Simulation summary

Pb₂Sn₄TeSSe₄ [No. 65] was studied in DFT (PBEsol) (remark: doubtful: the cell and its end members may not have kept one structure), where its ΔH_mix relative to PbSn₂SSe₂ (I4/mmm) and PbSn₂TeSe₂ (I4/mmm) equals 12.44 meV atom⁻¹.